crystal	space group	case	theory	closest hydrogen–dysprosium distance, charge state +1 [angstrom]	displacement of H from the lattice site in charge state +1 [angstrom]	closest hydrogen–dysprosium distance, charge state -1 [angstrom]	displacement of H from the lattice site in charge state -1 [angstrom]
cubic Dy₂O₃ (dysprosium sesquioxide)	Ia-3, no. 206	H substitutional on O	DFT-HSE06	2.33	0.02	2.28	2.31